Simulation summary

## the reaction N2H4* → 2 NH2* on Ru(0001) precovered with 9.8 NH per nm², 1.02 nm² cell
r²SCAN+rVV10//rev-vdW-DF2 results
remark: not checked against measurements; the layer rearranges into a higher form than its reference, and a lower one may exist
energy of reaction with all species adsorbed separately: -1.21 eV